Calculated properties

DFT (r2SCAN) predicts that Pb-doped Σ9 (221)[1-10] symmetric tilt grain boundary of fcc Cu (most compressed Cu substitutional site, solute coverage 1/0.77 nm⁻²) (remark: this method missed its lab check) has a solute segregation energy, referenced to a substitutional site in bulk Cu (negative values favour segregation) of 0.09 eV.